{"compound": "Fe2Ni", "space_group": "#164", "system": "-2.4% biaxial strain in the (0001) plane", "method": "PBE", "ε_⊥ (normal to the (0001) plane) [%]": 1.262}
{"compound": "wurtzite InAs", "space_group": "#186", "system": "+1% biaxial strain in the (0001) plane", "method": "PBEsol", "ε_⊥ (normal to the (0001) plane) [%]": -0.546}